formula	symmetry	case	method	distance from the P atom to its nearest neighbour, Ge (charge +1) [Å]	displacement of the P atom from the lattice site (charge +1) [Å]	distance from the P atom to its nearest neighbour, Ge (charge 0) [Å]	displacement of the P atom from the lattice site (charge 0) [Å]	distance from the P atom to its nearest neighbour, Ge (charge -1) [Å]	displacement of the P atom from the lattice site (charge -1) [Å]
GeAsSe	Pnna	substitutional P impurity at the Se site (P_Se)	DFT-HSE06	2.31	0.79	2.30	0.21	2.26	0.16